diamond cubic elemental silicon, tin-vacancy complex (SnSi–VSi), charge 0, spin 1, about D3d symmetry, nucleus: Si with 4 Si at 2.36 to 2.39 Å, 3.92 Å from the atom with the most spin, mean of 6 alike; DFT-HSE06 (remark: the ground state is unsure; the isotropic part lacks core polarization); Fermi-contact hyperfine coupling a for silicon-29: -3.96 MHz; ²⁹Si dipolar hyperfine coupling T (A∥ = a_iso + 2T): -0.94 MHz
4H-carborundum, oxygen-vacancy pair (OC–VSi), 4H polytype, charge +1, spin 3/2, on the hexagonal site of C and the quasi-cubic site of Si, about Cs symmetry, nucleus: Si with 4 C at 1.84 to 1.89 Å, 1.84 Å from the atom with the most spin, mean of 3 alike; DD-PBE0 on HSE06 geometries (remark: a state with opposed spins is lower; not HSE06's ground state; the isotropic part lacks core polarization); Fermi-contact hyperfine coupling a for silicon-29: 10.4 MHz; ²⁹Si dipolar hyperfine coupling T (A∥ = a_iso + 2T): 0.08 MHz